{"formula": "Co3PtPd2 intermetallic", "sg": "#156", "xc": "MACE-MPA-0 (machine-learned potential)", "shear modulus (Hill average) [GPa]": 84.83, "Young's modulus (Hill average) [GPa]": 222.4, "elastic constant C11 [GPa]": 336.9, "elastic constant C12 [GPa]": 144.3, "elastic constant C13 [GPa]": 115.4, "elastic constant C33 [GPa]": 341.9}
{"formula": "As5P3", "sg": "P1", "xc": "rVV10", "shear modulus (Hill average) [GPa]": 15.83, "Young's modulus (Hill average) [GPa]": 40.77, "highest zone-centre vibration of the computed cell [cm⁻¹]": 341.1, "energy of mixing from P and As in the Cmce structure [meV/atom]": 35.49, "Poisson's ratio (Hill average)": 0.288}